compound & symmetry & method & remark & ΔH_mix relative to ScN (Fm3̄m) and GaN (Fm3̄m) [meV per atom] \\
\hline
ordered Sc₀.₂₅Ga₀.₇₅N & Pm3̄m & DFT (PBE) & doubtful: it includes the strain energy of another functional's geometry & 72.75 \\